First-principles data

CoPtV2Si4 (Pm) was studied in PBEsol, where its average of the 10 shortest interatomic distances from the V site equals 2.603 angstrom.